DFT results

DFT (PBEsol) gives Ni3Pd3Ga2 [Pmmm] (remark: without LO-TO splitting) a highest-frequency Γ mode without LO–TO splitting of 256 1/cm.

MACE-MPA-0+D3(BJ) (machine-learned potential) gives rhombohedral ZnScInO4 [R3m, No. 160] (remark: without LO-TO splitting) a highest-frequency Γ mode without LO–TO splitting of 585 1/cm.

EAM (force field) gives monoclinic AlCu3Co4 [Cm, No. 8] (remark: without LO-TO splitting) a highest-frequency Γ mode without LO–TO splitting of 332 1/cm.

DFT-LDA predicts that orthorhombic Cu3Ir2Ni [Pmmm, No. 47] (remark: without LO-TO splitting) has a highest-frequency Γ mode without LO–TO splitting of 256 1/cm.

PET-OMat-S (machine-learned potential) predicts that hexagonal MgBa5 [P-62m, No. 189] (remark: without LO-TO splitting) has a highest-frequency Γ mode without LO–TO splitting of 86 1/cm.

DFT (PBEsol) predicts that tetragonal AuRu2Y3 [P4/mmm, No. 123] (remark: without LO-TO splitting) has a highest-frequency Γ mode without LO–TO splitting of 214 1/cm.

PET-OMat-S (machine-learned potential) predicts that orthorhombic TaTi5 [Amm2, No. 38] (remark: without LO-TO splitting) has a highest-frequency Γ mode without LO–TO splitting of 223 1/cm.

MACE-MPA-0 (machine-learned potential) gives CdGa4Se7 [C2/c] (remark: without LO-TO splitting) a highest-frequency Γ mode without LO–TO splitting of 252 1/cm.

r2SCAN meta-GGA gives hexagonal Al23V4 [P6_3/mmc, No. 194] (remark: without LO-TO splitting) a highest-frequency Γ mode without LO–TO splitting of 428 1/cm.

rVV10 gives monoclinic CHN5Te3 [Cc, No. 9] (remark: without LO-TO splitting) a highest-frequency Γ mode without LO–TO splitting of 1841 1/cm.

PET-OMat-S (machine-learned potential) predicts that Ca2Fe2Sn2C [C2/m] (remark: without LO-TO splitting) has a highest-frequency Γ mode without LO–TO splitting of 813 1/cm.

SevenNet-l3i5 (machine-learned potential) gives SrHfSb [I4/mmm] (remark: without LO-TO splitting) a highest-frequency Γ mode without LO–TO splitting of 133 1/cm.

PET-MAD-S 1.6+D3(BJ) (machine-learned potential) predicts that orthorhombic Zn4MgSe4Te [Imm2, No. 44] (remark: without LO-TO splitting) has a highest-frequency Γ mode without LO–TO splitting of 337 1/cm.

PET-OMat-S (machine-learned potential) predicts that rhombohedral Al4CuCaGe2 [R-3m, No. 166] (remark: without LO-TO splitting) has a highest-frequency Γ mode without LO–TO splitting of 293 1/cm.

MACE-MPA-0 (machine-learned potential) gives cubic IrCa3O6 [Fm-3m, No. 225] (remark: without LO-TO splitting) a highest-frequency Γ mode without LO–TO splitting of 810 1/cm.

MACE-MPA-0 (machine-learned potential) gives Fe2Se3 [R-3] (remark: without LO-TO splitting) a highest-frequency Γ mode without LO–TO splitting of 187 1/cm.